Calculated properties

## CsAg3Br6 (P1), neutral Ag interstitial, 30-atom cell, from the pure elements
r2SCAN results
E_f: -0.80 eV

## monoclinic ZrSe2 (No. 12)
HSE06 results
average volume per atom: 21.4 Å^3/atom